First-principles data

full-Heusler Co2FeAl (111)/t-HfO2 (101); r²SCAN+rVV10 with HSE06 band edges (remark: this method failed a lab check: a barrier's change between two metals on one substrate); n-type SBH 2.45 eV; p-type SBH 3.86 eV
WB2 on Ge(110); r²SCAN with HSE06 band edges (remark: this method failed its lab check); n-type SBH 0.57 eV; p-type SBH 0.08 eV
ScCu on 6H-SiC(0001); r²SCAN with HSE06 band edges (remark: this method failed its lab check); n-type SBH 0.99 eV; p-type SBH 1.92 eV
IrSn2/3C-SiC (110); r²SCAN with HSE06 band edges (remark: this method failed its lab check); n-type SBH 0.85 eV; p-type SBH 1.38 eV
PtSi on Si(110), with segregated Hf; r²SCAN with HSE06 band edges (remark: this method failed its lab check); n-type SBH 0.48 eV; p-type SBH 0.64 eV
P6/mmm MgB2(10-11) on R-3m BaTiF6(11-20); r²SCAN+rVV10 with HSE06 band edges (remark: this method failed a lab check: a barrier's change between two metals on one substrate); n-type SBH 0.53 eV; p-type SBH 6.11 eV
I4/mcm CuAl2(211) on R-3m KDyS2(10-14); r²SCAN+rVV10 with HSE06 band edges (remark: this method failed a lab check: a barrier's change between two metals on one substrate; 4f levels left out); n-type SBH 0.54 eV; p-type SBH 2.62 eV
LaPt2/CdTe (001); r²SCAN with HSE06 band edges (remark: this method failed its lab check); n-type SBH 0.37 eV; p-type SBH 0.87 eV